{"formula": "alpha-quartz GeO2", "sg": "P3121", "case": "Y on Ge's site, net spin 1 μB at charge 0 and 0 μB at charge -1", "xc": "r²SCAN", "remark": "the same atoms are lower as another defect; one vibration describes it poorly; such values missed their lab check", "dimensionless Huang–Rhys coupling constant S for the defect relaxing in charge state 0 from its charge -1 geometry": 27, "effective vibrational energy ħΩ of the charge 0 state along the 0/-1 configuration coordinate [meV]": 13, "dimensionless Huang–Rhys coupling constant S for the defect relaxing in charge state -1 from its charge 0 geometry": 76, "effective vibrational energy ħΩ of the charge -1 state along the 0/-1 configuration coordinate [meV]": 16, "emission linewidth at 0 K for electron capture by the 0 charge state [eV]": 0.45}